Relaxed structures from a DFT study of Mn on Ga's site next to P on N's site in GaN (P63mc)

They can include metastable forms and reference structures, such as a clean host or a free molecule. Learned potentials proposed many of the starting structures, and made any amorphous part.

A periodic cell (Ga149MnN149P, charge +2, net moment 2 μB), relaxed in DD-r2SCAN (18.4% exact exchange):
300
Lattice="15.8551 0 0 -7.9275 13.7309 0 0 0 15.4707" pbc="T T T"
Ga -0.014 1.823 0.017
Ga 6.354 1.823 0.017
Ga 9.519 1.828 0.001
Ga 12.677 1.828 0.001
Ga -1.649 4.588 0.011
Ga 7.99 4.588 0.011
Ga 11.098 4.58 0.002
Ga -3.182 7.329 0.002
Ga 3.17 7.338 0.017
Ga 9.523 7.329 0.002
Ga -0.041 7.372 0.011
Ga 6.382 7.372 0.011
Ga -4.757 10.057 0.002
Ga -1.589 10.068 0.002
Ga 1.584 10.077 0.001
Ga 4.756 10.077 0.001
Ga 7.93 10.068 0.002
Ga -6.365 12.756 0.011
Ga -3.149 12.756 0.011
Ga 0.005 12.812 0.001
Ga 3.17 12.816 0
Ga 6.335 12.812 0.001
Ga 3.17 1.586 0.065
Ga 1.372 4.7 0.065
Ga 4.968 4.7 0.065
N 9.513 1.832 1.943
N 12.683 1.832 1.943
N -1.594 4.579 1.949
N 7.935 4.579 1.949
N 11.098 4.579 1.944
N -3.174 7.324 1.944
N -0.007 7.329 1.949
N 6.347 7.329 1.949
N 9.514 7.324 1.944
N -4.757 10.067 1.944
N -1.588 10.069 1.944
N 1.584 10.07 1.943
N 4.757 10.07 1.943
N 7.928 10.069 1.944
N -6.345 12.808 1.949
N -3.17 12.808 1.949
N -0.001 12.814 1.943
N 3.17 12.816 1.942
N 6.342 12.814 1.943
N 0 1.831 1.951
N 3.17 1.805 1.967
N 6.341 1.831 1.951
N 1.562 4.59 1.967
N 4.778 4.59 1.967
N 3.17 7.323 1.951
Ga 1.568 0.899 2.601
Ga 4.773 0.899 2.601
Ga 7.935 0.911 2.581
Ga 11.098 0.913 2.579
Ga 14.26 0.911 2.581
Ga -0.023 3.655 2.601
Ga 3.17 3.662 2.561
Ga 6.364 3.655 2.601
Ga 9.52 3.659 2.585
Ga 12.675 3.659 2.585
Ga -1.593 6.412 2.585
Ga 1.579 6.431 2.601
Ga 4.762 6.431 2.601
Ga 7.934 6.412 2.585
Ga 11.098 6.409 2.582
Ga -3.172 9.154 2.582
Ga -0.002 9.162 2.585
Ga 3.17 9.164 2.581
Ga 6.343 9.162 2.585
Ga 9.513 9.154 2.582
Ga -4.757 11.892 2.585
Ga -1.58 11.894 2.585
Ga 1.587 11.901 2.579
Ga 4.754 11.901 2.579
Ga 7.921 11.894 2.585
N 1.581 0.912 4.534
N 4.76 0.912 4.534
N 7.93 0.914 4.522
N 11.098 0.915 4.522
N 14.266 0.914 4.522
N -0.006 3.66 4.534
N 3.17 3.662 4.509
N 6.346 3.66 4.534
N 9.514 3.66 4.526
N 12.681 3.66 4.526
N -1.587 6.409 4.526
N 1.584 6.413 4.534
N 4.757 6.413 4.534
N 7.928 6.409 4.526
N 11.098 6.407 4.524
N -3.171 9.154 4.524
N -0.001 9.156 4.526
N 3.17 9.157 4.522
N 6.341 9.156 4.526
N 9.512 9.154 4.524
N -4.757 11.899 4.526
N -1.584 11.899 4.526
N 1.585 11.9 4.522
N 4.755 11.9 4.522
N 7.925 11.899 4.526
Ga 3.17 1.828 5.149
Ga 1.582 4.579 5.149
Ga 4.759 4.579 5.149
Ga -0.009 1.826 5.159
Ga 6.35 1.826 5.159
Ga 9.515 1.829 5.157
Ga 12.68 1.829 5.157
Ga -1.595 4.58 5.159
Ga 7.936 4.58 5.159
Ga 11.098 4.578 5.159
Ga -3.175 7.325 5.157
Ga -0.008 7.329 5.159
Ga 3.17 7.333 5.159
Ga 6.349 7.329 5.159
Ga 9.515 7.325 5.157
Ga -4.757 10.066 5.157
Ga -1.587 10.069 5.159
Ga 1.585 10.073 5.157
Ga 4.756 10.073 5.157
Ga 7.928 10.069 5.159
Ga -6.344 12.806 5.159
Ga -3.17 12.806 5.159
Ga 0.002 12.814 5.157
Ga 3.17 12.816 5.155
Ga 6.339 12.814 5.157
N -0.005 1.828 7.102
N 3.17 1.827 7.102
N 6.346 1.828 7.102
N 9.513 1.831 7.102
N 12.683 1.831 7.102
N -1.591 4.579 7.102
N 1.582 4.579 7.102
N 4.759 4.579 7.102
N 7.931 4.579 7.102
N 11.098 4.578 7.102
N -3.173 7.324 7.101
N -0.005 7.326 7.102
N 3.17 7.329 7.102
N 6.345 7.326 7.102
N 9.514 7.324 7.101
N -4.757 10.068 7.101
N -1.587 10.069 7.102
N 1.585 10.07 7.102
N 4.756 10.07 7.102
N 7.928 10.069 7.102
N -6.343 12.811 7.102
N -3.171 12.811 7.102
N 0 12.815 7.102
N 3.17 12.816 7.1
N 6.341 12.815 7.102
Ga 1.575 0.907 7.714
Ga 4.766 0.907 7.714
Ga 7.934 0.911 7.733
Ga 11.098 0.914 7.732
Ga 14.262 0.911 7.733
Ga -0.013 3.658 7.714
Ga 3.17 3.662 7.695
Ga 6.354 3.658 7.714
Ga 9.517 3.66 7.732
Ga 12.679 3.66 7.732
Ga -1.591 6.411 7.731
Ga 1.582 6.421 7.714
Ga 4.759 6.421 7.714
Ga 7.932 6.411 7.731
Ga 11.098 6.409 7.732
Ga -3.173 9.153 7.732
Ga -0.001 9.159 7.732
Ga 3.17 9.162 7.733
Ga 6.342 9.159 7.732
Ga 9.513 9.153 7.732
Ga -4.757 11.895 7.731
Ga -1.583 11.897 7.732
Ga 1.587 11.901 7.732
Ga 4.754 11.901 7.732
Ga 7.923 11.897 7.732
N 1.576 0.91 9.671
N 4.765 0.91 9.671
N 7.928 0.915 9.681
N 11.098 0.915 9.678
N 14.268 0.915 9.681
N -0.01 3.657 9.671
N 3.17 3.662 9.672
N 6.351 3.657 9.671
N 9.513 3.66 9.679
N 12.683 3.66 9.679
N -1.587 6.408 9.678
N 1.584 6.419 9.671
N 4.756 6.419 9.671
N 7.927 6.408 9.678
N 11.098 6.408 9.677
N -3.172 9.154 9.677
N 0 9.155 9.679
N 3.17 9.155 9.681
N 6.341 9.155 9.679
N 9.513 9.154 9.677
N -4.757 11.9 9.678
N -1.585 11.9 9.679
N 1.585 11.9 9.678
N 4.755 11.9 9.678
N 7.925 11.9 9.679
Ga 3.17 1.802 10.208
Ga 1.56 4.591 10.208
Ga 4.78 4.591 10.208
Ga -0.01 1.826 10.304
Ga 6.35 1.826 10.304
Ga 9.516 1.83 10.309
Ga 12.68 1.83 10.309
Ga -1.597 4.582 10.302
Ga 7.938 4.582 10.302
Ga 11.098 4.58 10.305
Ga -3.175 7.325 10.308
Ga -0.01 7.331 10.302
Ga 3.17 7.334 10.304
Ga 6.351 7.331 10.302
Ga 9.516 7.325 10.308
Ga -4.757 10.066 10.308
Ga -1.588 10.068 10.305
Ga 1.584 10.073 10.309
Ga 4.757 10.073 10.309
Ga 7.929 10.068 10.305
Ga -6.344 12.804 10.302
Ga -3.17 12.804 10.302
Ga 0.002 12.813 10.309
Ga 3.17 12.816 10.31
Ga 6.339 12.813 10.309
N 3.17 1.884 12.216
N 1.631 4.55 12.216
N 4.71 4.55 12.216
N 0.004 1.833 12.258
N 6.337 1.833 12.258
N 9.511 1.833 12.255
N 12.685 1.833 12.255
N -1.574 4.58 12.252
N 7.915 4.58 12.252
N 11.098 4.581 12.251
N -3.171 7.323 12.254
N 0.003 7.312 12.252
N 3.17 7.318 12.258
N 6.338 7.312 12.252
N 9.511 7.323 12.254
N -4.757 10.071 12.254
N -1.589 10.068 12.251
N 1.584 10.067 12.255
N 4.757 10.067 12.255
N 7.93 10.068 12.251
N -6.334 12.824 12.252
N -3.18 12.824 12.252
N -0.003 12.816 12.255
N 3.17 12.816 12.255
N 6.344 12.816 12.255
Mn 3.17 3.662 12.49
Ga 1.543 0.893 12.912
Ga 4.798 0.893 12.912
Ga 7.941 0.907 12.895
Ga 11.098 0.913 12.89
Ga 14.255 0.907 12.895
Ga -0.042 3.637 12.912
Ga 6.382 3.637 12.912
Ga 9.52 3.66 12.887
Ga 12.675 3.66 12.887
Ga -1.593 6.412 12.895
Ga 7.934 6.412 12.895
Ga 11.098 6.41 12.89
Ga 1.586 6.456 12.912
Ga 4.755 6.456 12.912
Ga -3.174 9.153 12.89
Ga -0.003 9.162 12.887
Ga 3.17 9.171 12.895
Ga 6.344 9.162 12.887
Ga 9.514 9.153 12.89
Ga -4.757 11.892 12.895
Ga -1.581 11.894 12.887
Ga 1.587 11.901 12.89
Ga 4.754 11.901 12.89
Ga 7.921 11.894 12.887
P 3.17 3.662 14.649
N 1.549 0.85 14.838
N 4.792 0.85 14.838
N 7.929 0.914 14.836
N 11.098 0.913 14.833
N 14.267 0.914 14.836
N -0.076 3.663 14.838
N 6.417 3.663 14.838
N 9.533 3.656 14.828
N 12.663 3.656 14.828
N -1.596 6.413 14.837
N 7.936 6.413 14.837
N 11.098 6.408 14.833
N 1.546 6.472 14.838
N 4.795 6.472 14.838
N -3.172 9.154 14.833
N -0.006 9.174 14.828
N 3.17 9.156 14.836
N 6.347 9.174 14.828
N 9.512 9.154 14.833
N -4.757 11.889 14.837
N -1.572 11.885 14.828
N 1.587 11.902 14.833
N 4.753 11.902 14.833
N 7.912 11.885 14.828

A periodic cell (Ga149MnN149P, charge +1, net moment 3 μB), relaxed in DD-r2SCAN (18.4% exact exchange):
300
Lattice="15.8551 0 0 -7.9275 13.7309 0 0 0 15.4707" pbc="T T T"
Ga 3.188 1.821 0.009
Ga 12.676 1.852 0.006
Ga -1.625 4.626 0.009
Ga 1.586 4.599 0.009
Ga 4.749 4.573 0.001
Ga 7.92 4.576 -0.001
Ga 11.084 4.583 0.002
Ga -0.005 7.336 -0.001
Ga 6.337 7.317 -0.001
Ga 9.505 7.319 -0.001
Ga 7.925 10.054 0.002
Ga -6.321 12.758 0.009
Ga -3.163 12.805 -0.001
Ga 3.174 12.817 0
Ga 6.356 12.797 0.006
P 0.01 1.838 1.742
N 3.249 1.823 1.945
N 6.364 1.834 1.938
N 9.494 1.836 1.938
N 12.611 1.833 1.944
N 1.618 4.649 1.945
N 4.753 4.575 1.944
N 7.923 4.578 1.942
N 11.091 4.58 1.945
N -1.632 4.656 1.948
N -3.191 7.342 1.94
N -0.002 7.338 1.945
N 3.184 7.341 1.938
N 6.34 7.319 1.942
N 9.506 7.319 1.942
N -4.751 10.043 1.94
N -1.586 10.07 1.942
N 1.587 10.072 1.942
N 4.751 10.05 1.938
N 7.926 10.062 1.945
N -6.298 12.737 1.948
N -3.16 12.807 1.945
N 0.002 12.816 1.942
N 3.164 12.812 1.945
N 6.307 12.751 1.944
Ga 1.782 0.792 2.627
Ga 14.078 0.805 2.626
Ga 4.814 0.904 2.585
Ga 7.929 0.913 2.58
Ga 11.045 0.91 2.584
Ga 3.172 3.663 2.584
Ga 6.342 3.662 2.577
Ga 9.505 3.664 2.577
Ga 12.673 3.67 2.587
Ga -0.009 3.895 2.628
Ga 4.757 6.408 2.577
Ga 7.924 6.406 2.577
Ga 11.09 6.411 2.578
Ga -1.611 6.468 2.589
Ga 1.604 6.464 2.585
Ga 6.34 9.146 2.577
Ga 9.512 9.146 2.578
Ga -3.169 9.156 2.582
Ga 0.001 9.167 2.579
Ga 3.169 9.157 2.58
Ga -4.718 11.849 2.589
Ga -1.574 11.895 2.579
Ga 1.58 11.897 2.579
Ga 4.725 11.857 2.584
Ga 7.929 11.887 2.587
N 1.608 0.9 4.543
N 4.765 0.912 4.528
N 7.928 0.914 4.523
N 11.091 0.915 4.527
N 14.248 0.904 4.541
N -0.003 3.69 4.543
N 3.167 3.66 4.526
N 6.34 3.66 4.521
N 9.51 3.661 4.522
N 12.683 3.663 4.529
N -1.589 6.419 4.53
N 1.587 6.418 4.528
N 4.754 6.408 4.521
N 7.925 6.407 4.522
N 11.097 6.409 4.522
N -3.169 9.156 4.525
N 0.001 9.159 4.523
N 3.17 9.156 4.524
N 6.339 9.152 4.522
N 9.513 9.152 4.522
N -4.749 11.892 4.53
N -1.582 11.899 4.523
N 1.585 11.9 4.523
N 4.752 11.895 4.527
N 7.927 11.899 4.529
Ga 0.001 1.832 5.131
Ga 3.189 1.835 5.173
Ga 6.348 1.832 5.162
Ga 9.507 1.833 5.162
Ga 12.666 1.837 5.174
Ga -1.601 4.593 5.175
Ga 1.597 4.592 5.174
Ga 4.759 4.579 5.156
Ga 7.925 4.578 5.156
Ga 11.091 4.581 5.156
Ga -3.178 7.329 5.163
Ga 0 7.332 5.162
Ga 3.175 7.329 5.162
Ga 6.341 7.321 5.156
Ga 9.509 7.321 5.157
Ga -4.756 10.061 5.163
Ga -1.584 10.071 5.16
Ga 1.585 10.071 5.159
Ga 4.755 10.064 5.162
Ga 7.926 10.061 5.156
Ga -6.337 12.795 5.175
Ga -3.164 12.811 5.162
Ga 0.001 12.815 5.159
Ga 3.167 12.814 5.161
Ga 6.338 12.798 5.174
N 0.001 1.832 7.085
N 3.174 1.831 7.111
N 6.344 1.832 7.104
N 9.512 1.832 7.104
N 12.682 1.832 7.112
N -1.59 4.581 7.112
N 1.587 4.58 7.111
N 4.757 4.578 7.099
N 7.925 4.577 7.1
N 11.094 4.578 7.099
N -3.175 7.325 7.104
N 0 7.326 7.103
N 3.172 7.325 7.104
N 6.34 7.322 7.1
N 9.51 7.322 7.1
N -4.758 10.066 7.104
N -1.586 10.07 7.102
N 1.586 10.07 7.102
N 4.757 10.068 7.104
N 7.926 10.065 7.099
N -6.341 12.811 7.112
N -3.169 12.814 7.103
N 0.001 12.816 7.102
N 3.171 12.816 7.103
N 6.342 12.813 7.112
Ga 1.584 0.915 7.731
Ga 4.763 0.912 7.736
Ga 7.928 0.915 7.737
Ga 11.093 0.914 7.737
Ga 14.272 0.917 7.733
Ga -0.001 3.662 7.731
Ga 3.176 3.665 7.736
Ga 6.342 3.662 7.736
Ga 9.509 3.663 7.735
Ga 12.676 3.666 7.735
Ga -1.587 6.417 7.735
Ga 1.585 6.416 7.736
Ga 4.757 6.408 7.736
Ga 7.925 6.407 7.734
Ga 11.094 6.409 7.735
Ga -3.171 9.155 7.736
Ga 0 9.158 7.736
Ga 3.17 9.155 7.737
Ga 6.341 9.151 7.735
Ga 9.511 9.151 7.735
Ga -4.75 11.895 7.735
Ga -1.583 11.899 7.736
Ga 1.584 11.9 7.736
Ga 4.752 11.897 7.737
Ga 7.927 11.891 7.735
N 1.585 0.914 9.685
N 4.761 0.912 9.679
N 7.928 0.915 9.68
N 11.096 0.915 9.68
N 14.274 0.918 9.688
N -0.002 3.662 9.685
N 3.173 3.663 9.678
N 6.34 3.661 9.68
N 9.51 3.662 9.68
N 12.677 3.665 9.676
N -1.587 6.416 9.676
N 1.585 6.414 9.678
N 4.755 6.407 9.68
N 7.925 6.407 9.679
N 11.096 6.408 9.679
N -3.17 9.155 9.679
N 0.001 9.157 9.679
N 3.171 9.155 9.68
N 6.341 9.152 9.68
N 9.512 9.152 9.679
N -4.751 11.896 9.676
N -1.583 11.9 9.679
N 1.586 11.901 9.68
N 4.755 11.899 9.68
N 7.926 11.893 9.676
Ga 0.004 1.834 10.309
Ga 3.181 1.833 10.298
Ga 6.345 1.831 10.311
Ga 9.511 1.832 10.312
Ga 12.676 1.836 10.299
Ga -1.598 4.588 10.293
Ga 1.592 4.586 10.297
Ga 4.758 4.578 10.314
Ga 7.925 4.577 10.312
Ga 11.091 4.58 10.313
Ga -3.176 7.326 10.31
Ga -0.001 7.329 10.311
Ga 3.172 7.326 10.311
Ga 6.341 7.321 10.312
Ga 9.509 7.321 10.312
Ga -4.757 10.064 10.31
Ga -1.585 10.07 10.312
Ga 1.585 10.071 10.312
Ga 4.756 10.067 10.312
Ga 7.926 10.062 10.313
Ga -6.339 12.8 10.293
Ga -3.168 12.812 10.311
Ga 0.001 12.815 10.312
Ga 3.169 12.815 10.312
Ga 6.342 12.806 10.299
N 3.185 1.832 12.246
N 12.677 1.839 12.248
N -1.608 4.596 12.237
N 1.594 4.59 12.245
N -6.338 12.788 12.237
N 6.345 12.805 12.248
N 0.011 1.838 12.299
N 6.345 1.831 12.256
N 9.513 1.832 12.257
N 4.751 4.574 12.261
N 7.923 4.576 12.257
N 11.093 4.578 12.258
N -3.179 7.327 12.253
N -0.002 7.327 12.255
N 3.172 7.327 12.256
N 6.338 7.32 12.257
N 9.508 7.32 12.256
N -4.758 10.061 12.253
N -1.586 10.07 12.256
N 1.586 10.072 12.256
N 4.758 10.069 12.257
N 7.925 10.064 12.258
N -3.169 12.812 12.255
N 0.002 12.816 12.256
N 3.174 12.817 12.257
Ga 1.633 0.873 12.822
Ga 14.242 0.9 12.823
Ga -0.013 3.725 12.822
Ga 4.769 0.91 12.886
Ga 7.929 0.914 12.887
Ga 11.092 0.915 12.887
Ga 3.169 3.661 12.888
Ga 6.34 3.661 12.89
Ga 9.507 3.663 12.89
Ga 12.675 3.67 12.888
Ga -1.594 6.426 12.886
Ga 1.586 6.422 12.886
Ga 4.754 6.407 12.89
Ga 7.924 6.406 12.89
Ga 11.093 6.41 12.89
Ga 6.34 9.149 12.89
Ga 9.512 9.148 12.89
Ga -3.17 9.155 12.886
Ga 0 9.159 12.889
Ga 3.17 9.157 12.887
Ga -4.745 11.884 12.886
Ga -1.581 11.899 12.889
Ga 1.586 11.901 12.889
Ga 4.753 11.895 12.886
Ga 7.93 11.888 12.888
N 1.615 0.834 14.787
N 4.758 0.908 14.831
N 7.931 0.914 14.831
N 11.111 0.919 14.832
N 14.284 0.922 14.797
N 3.147 3.648 14.84
N -0.054 3.732 14.786
N 6.332 3.658 14.835
N 9.508 3.661 14.835
N 12.68 3.671 14.837
N -1.597 6.436 14.829
N 1.58 6.415 14.831
N 4.748 6.402 14.835
N 7.921 6.404 14.834
N 11.094 6.409 14.835
N 6.339 9.149 14.835
N 9.512 9.149 14.835
N -3.167 9.157 14.829
N 0.003 9.161 14.833
N 3.171 9.159 14.831
N -4.739 11.878 14.829
N -1.579 11.9 14.833
N 1.592 11.905 14.834
N 4.765 11.909 14.832
N 7.933 11.891 14.837
Mn 0.052 1.863 15.005
Ga 6.348 1.829 15.467
Ga 9.512 1.833 15.466
Ga -3.184 7.337 15.468
Ga 3.172 7.331 15.467
Ga -4.752 10.053 15.468
Ga -1.584 10.071 15.467
Ga 1.587 10.074 15.468
Ga 4.757 10.068 15.466
Ga 0.004 12.815 15.468

A periodic cell (Ga149MnN149P, net moment 4 μB), relaxed in DD-r2SCAN (18.4% exact exchange):
300
Lattice="15.8551 0 0 -7.9275 13.7309 0 0 0 15.4707" pbc="T T T"
Ga 4.756 4.577 0
Ga 7.927 4.58 -0.001
Ga 11.097 4.577 0
Ga 6.343 7.322 -0.001
Ga 9.51 7.322 -0.001
Ga 7.927 10.069 0
P -0.001 1.831 1.732
N 3.256 1.83 1.946
N 6.366 1.837 1.942
N 9.488 1.837 1.942
N 12.598 1.83 1.946
N 4.761 4.58 1.945
N 7.927 4.581 1.944
N 11.093 4.58 1.945
N -1.628 4.652 1.946
N 1.626 4.652 1.946
N -3.189 7.342 1.942
N -0.001 7.337 1.945
N 3.188 7.342 1.942
N 6.345 7.321 1.944
N 9.509 7.321 1.944
N -4.75 10.045 1.942
N 4.749 10.045 1.942
N -1.586 10.069 1.943
N 1.585 10.069 1.943
N 7.927 10.064 1.945
N -6.299 12.742 1.946
N 6.297 12.742 1.946
N -3.16 12.809 1.945
N -0.001 12.816 1.943
N 3.158 12.809 1.945
Ga 1.771 0.808 2.615
Ga 14.083 0.808 2.615
Ga 4.811 0.909 2.583
Ga 7.927 0.913 2.581
Ga 11.043 0.909 2.583
Ga 3.174 3.664 2.578
Ga 6.345 3.664 2.576
Ga 9.509 3.664 2.576
Ga 12.68 3.664 2.578
Ga -0.001 3.877 2.615
Ga 4.76 6.41 2.576
Ga 7.927 6.408 2.577
Ga 11.094 6.41 2.576
Ga -1.608 6.459 2.583
Ga 1.606 6.459 2.583
Ga 6.342 9.149 2.576
Ga 9.512 9.149 2.576
Ga -3.17 9.155 2.581
Ga -0.001 9.163 2.577
Ga 3.168 9.155 2.581
Ga -4.724 11.856 2.583
Ga -1.578 11.896 2.577
Ga 1.577 11.896 2.577
Ga 4.723 11.856 2.583
Ga 7.927 11.896 2.578
N 1.61 0.901 4.542
N 4.766 0.912 4.529
N 7.927 0.913 4.526
N 11.087 0.912 4.529
N 14.243 0.901 4.542
N -0.001 3.691 4.542
N 3.17 3.661 4.527
N 6.343 3.661 4.522
N 9.511 3.661 4.522
N 12.684 3.661 4.527
N -1.589 6.418 4.529
N 1.587 6.418 4.529
N 4.756 6.409 4.522
N 7.927 6.408 4.523
N 11.097 6.409 4.522
N -3.17 9.155 4.526
N -0.001 9.158 4.523
N 3.168 9.155 4.526
N 6.34 9.153 4.522
N 9.513 9.153 4.522
N -4.749 11.893 4.529
N -1.583 11.898 4.523
N 1.582 11.898 4.523
N 4.748 11.893 4.529
N 7.927 11.901 4.527
Ga -0.001 1.831 5.122
Ga 3.187 1.834 5.17
Ga 6.347 1.833 5.161
Ga 9.506 1.833 5.161
Ga 12.667 1.834 5.17
Ga -1.597 4.589 5.17
Ga 1.596 4.589 5.17
Ga 4.759 4.579 5.153
Ga 7.927 4.578 5.156
Ga 11.094 4.579 5.153
Ga -3.176 7.327 5.161
Ga -0.001 7.33 5.159
Ga 3.175 7.327 5.161
Ga 6.342 7.323 5.156
Ga 9.511 7.323 5.156
Ga -4.756 10.063 5.161
Ga -1.585 10.07 5.159
Ga 1.584 10.07 5.159
Ga 4.754 10.063 5.161
Ga 7.927 10.065 5.153
Ga -6.338 12.8 5.17
Ga -3.166 12.812 5.159
Ga -0.001 12.814 5.159
Ga 3.165 12.812 5.159
Ga 6.336 12.8 5.17
N -0.001 1.831 7.081
N 3.173 1.831 7.111
N 6.343 1.833 7.103
N 9.51 1.833 7.103
N 12.68 1.831 7.111
N -1.588 4.579 7.111
N 1.586 4.579 7.111
N 4.759 4.579 7.098
N 7.927 4.578 7.1
N 11.095 4.579 7.098
N -3.174 7.324 7.103
N -0.001 7.326 7.102
N 3.173 7.324 7.103
N 6.342 7.323 7.1
N 9.512 7.323 7.1
N -4.758 10.067 7.103
N -1.586 10.069 7.103
N 1.585 10.069 7.103
N 4.756 10.067 7.103
N 7.927 10.066 7.098
N -6.342 12.813 7.111
N -3.169 12.814 7.102
N -0.001 12.815 7.103
N 3.168 12.814 7.102
N 6.34 12.813 7.111
Ga 1.58 0.918 7.734
Ga 4.761 0.913 7.735
Ga 7.927 0.915 7.736
Ga 11.093 0.913 7.735
Ga 14.273 0.918 7.734
Ga -0.001 3.656 7.734
Ga 3.176 3.665 7.733
Ga 6.343 3.663 7.735
Ga 9.511 3.663 7.735
Ga 12.677 3.665 7.733
Ga -1.587 6.414 7.735
Ga 1.585 6.414 7.735
Ga 4.758 6.408 7.735
Ga 7.927 6.408 7.735
Ga 11.096 6.408 7.735
Ga -3.171 9.154 7.736
Ga -0.001 9.156 7.737
Ga 3.17 9.154 7.736
Ga 6.342 9.152 7.735
Ga 9.512 9.152 7.735
Ga -4.752 11.897 7.735
Ga -1.585 11.899 7.737
Ga 1.583 11.899 7.737
Ga 4.751 11.897 7.735
Ga 7.927 11.893 7.733
N 1.58 0.918 9.689
N 4.761 0.913 9.675
N 7.927 0.915 9.679
N 11.093 0.913 9.675
N 14.274 0.918 9.689
N -0.001 3.656 9.689
N 3.176 3.665 9.672
N 6.342 3.663 9.679
N 9.512 3.663 9.679
N 12.677 3.665 9.672
N -1.586 6.414 9.675
N 1.585 6.414 9.675
N 4.757 6.408 9.679
N 7.927 6.408 9.679
N 11.097 6.408 9.679
N -3.171 9.155 9.679
N -0.001 9.155 9.68
N 3.169 9.155 9.679
N 6.342 9.153 9.679
N 9.512 9.153 9.679
N -4.752 11.897 9.675
N -1.585 11.9 9.68
N 1.584 11.9 9.68
N 4.751 11.897 9.675
N 7.927 11.893 9.672
Ga -0.001 1.831 10.341
Ga 3.181 1.835 10.298
Ga 6.344 1.832 10.312
Ga 9.51 1.832 10.312
Ga 12.673 1.835 10.298
Ga -1.595 4.584 10.298
Ga 1.594 4.584 10.298
Ga 4.759 4.579 10.315
Ga 7.927 4.578 10.314
Ga 11.094 4.579 10.315
Ga -3.174 7.325 10.312
Ga -0.001 7.325 10.313
Ga 3.172 7.325 10.312
Ga 6.342 7.323 10.314
Ga 9.512 7.323 10.314
Ga -4.757 10.067 10.312
Ga -1.586 10.07 10.313
Ga 1.584 10.07 10.313
Ga 4.755 10.067 10.312
Ga 7.927 10.066 10.315
Ga -6.342 12.804 10.298
Ga -3.17 12.814 10.313
Ga -0.001 12.815 10.313
Ga 3.168 12.814 10.313
Ga 6.34 12.804 10.298
N 3.194 1.84 12.235
N 12.659 1.84 12.235
N -1.606 4.593 12.235
N 1.605 4.593 12.235
N -6.339 12.79 12.235
N 6.337 12.79 12.235
N -0.001 1.831 12.339
N 6.347 1.834 12.253
N 9.507 1.834 12.253
N 4.759 4.579 12.258
N 7.927 4.578 12.257
N 11.095 4.579 12.258
N -3.177 7.327 12.253
N -0.001 7.325 12.256
N 3.176 7.327 12.253
N 6.342 7.323 12.257
N 9.511 7.323 12.257
N -4.757 10.063 12.253
N -1.586 10.07 12.256
N 1.585 10.07 12.256
N 4.755 10.063 12.253
N 7.927 10.066 12.258
N -3.171 12.815 12.256
N -0.001 12.815 12.256
N 3.169 12.815 12.256
Ga 1.65 0.878 12.851
Ga 4.769 0.915 12.892
Ga 7.927 0.915 12.889
Ga 11.084 0.915 12.892
Ga 14.203 0.878 12.851
Ga -0.001 3.737 12.851
Ga 3.173 3.663 12.891
Ga 6.343 3.663 12.892
Ga 9.511 3.663 12.892
Ga 12.68 3.663 12.891
Ga -1.593 6.42 12.892
Ga 1.591 6.42 12.892
Ga 4.757 6.409 12.892
Ga 7.927 6.408 12.891
Ga 11.096 6.409 12.892
Ga -3.171 9.154 12.889
Ga -0.001 9.156 12.892
Ga 3.17 9.154 12.889
Ga 6.341 9.152 12.892
Ga 9.512 9.152 12.892
Ga -4.75 11.889 12.892
Ga -1.585 11.899 12.892
Ga 1.583 11.899 12.892
Ga 4.749 11.889 12.892
Ga 7.927 11.897 12.891
N 1.711 0.842 14.775
N 14.142 0.842 14.775
N 4.786 0.912 14.832
N 7.927 0.913 14.831
N 11.068 0.912 14.832
N 3.169 3.661 14.838
N 6.343 3.664 14.836
N 9.51 3.663 14.836
N 12.684 3.661 14.838
N -0.001 3.808 14.775
N -1.598 6.436 14.832
N 1.597 6.436 14.832
N 4.758 6.409 14.836
N 7.927 6.408 14.835
N 11.095 6.409 14.836
N -3.169 9.155 14.831
N -0.001 9.159 14.834
N 3.168 9.155 14.831
N 6.342 9.152 14.836
N 9.512 9.152 14.836
N -4.739 11.876 14.832
N -1.582 11.898 14.834
N 1.58 11.898 14.834
N 4.738 11.876 14.832
N 7.927 11.901 14.838
Mn -0.001 1.831 14.968
Ga 3.196 1.823 15.468
Ga 6.353 1.832 15.468
Ga 9.5 1.832 15.468
Ga 12.657 1.823 15.468
Ga -1.592 4.604 15.468
Ga 1.591 4.604 15.468
Ga -3.179 7.333 15.468
Ga -0.001 7.329 15.466
Ga 3.177 7.333 15.468
Ga -4.752 10.059 15.468
Ga -1.586 10.069 15.467
Ga 1.585 10.069 15.467
Ga 4.751 10.059 15.468
Ga -6.323 12.797 15.468
Ga -3.167 12.813 15.466
Ga -0.001 12.816 15.467
Ga 3.166 12.813 15.466
Ga 6.321 12.797 15.468
